Calculated properties

With HSE, we obtain for HfP2S6 [R3] a calculated electronic band gap of 2.84 eV.
With HSE, we obtain for Er2Se2S [Immm] (remark: 4f levels left out) a calculated electronic band gap of 1.69 eV.